[r2SCAN] AsBrNi2 (P-4m2), +1.2% uniaxial deformation along [100]: volume per atom = 19 Å3/atom
[PBEsol] Co7GeSi (P3m1) (remark: doubtful: it includes the strain energy of another functional's geometry): ΔH_f = -0.2 eV atom⁻¹
[PBEsol] BrCu2I (P3m1): density ρ = 5.764 g/cm³, mean nearest-neighbour distance = 2.464 angstrom, a = 4.078 angstrom, c lattice constant = 6.680 angstrom, avg. NN distance at the Br site (4 neighbors) = 2.461 angstrom
[LDA] Al3GaN4 (P-43m): volume per atom = 10 Å3/atom
[MACE-MPA-0 (machine-learned potential)] SiSn (P-3m1): volume per atom = 27 Å3/atom
[optB88-vdW] CdClPPb (P3m1): electronic DOS in a window of about ±0.2 eV centered on the Fermi energy = 0.251 states/eV per atom
[PET-OMat-S (machine-learned potential)] Cd4S3Se (Amm2): volume per atom = 27 Å3/atom
[rev-vdW-DF2] Mg2CdZn3O6 (P3m1), +2.4% biaxial strain in the (11-20) plane: calculated energy band gap = 1.1 eV
[PBEsol] Al2AsP (R3m), -1% uniaxial deformation along [1-100]: total (electronic + ionic) dielectric constant = 11
[r2SCAN] AgBr6Li2Sb (Fm-3m): effective mass of electrons = 0.28 m_0
[B3LYP] Pb2ZrHfO6 (P4/mmm): calculated energy band gap = 4.0 eV
[MACE-MPA-0 (machine-learned potential)] AlBiO6Sr2 (P4/mmm): volume per atom = 13 Å3/atom
[LDA] Fe5Ni3 (C222), (001) in-plane biaxial strain of +1%: net magnetization = 1.9 μB/atom [measured: unstrained Fe0.625Ni0.375 (alloy): saturation moment per atom 1.914 μB (2 K, mean moment, mainly fcc)]
[PBEsol] tetragonal ruthenium sesquisilicide, -1.5% uniaxial deformation along [001]: calculated energy band gap = 0.3 eV [measured: unstrained Ru2Si3 (high-temperature, P-4c2): band gap 0.44 eV (thermal gap)]
[SevenNet-0 (machine-learned potential)] AlInO6ScY (R3) (remark: without LO-TO splitting): highest optical phonon frequency at Γ = 615 cm-1
[r2SCAN] O9ReW2 (Cmmm) (remark: doubtful: it includes the strain energy of another functional's geometry): ΔH_f = -2.1 eV atom⁻¹